Calculated properties

crystal	symmetry	method	remark	result
Sc2NiGe	P2_1/m, #11	DFT-r2SCAN	metallic, and in good metals electrons carry most of the heat	K/G 1.79; longitudinal wave velocity 5.84 km/s; transverse wave speed cT 3.30 km/s; Debye velocity 3.67 km/s; T_Debye 419 K; minimum lattice thermal conductivity 1.0 W/(m·K)
CsRbIn2Cl8	I-4, #82	r²SCAN+rVV10 shifted to the HSE06 gap	-	ordinary index no at 589 nm (E ⊥ c) 1.68; index of refraction for c-polarized light (589 nm) 1.67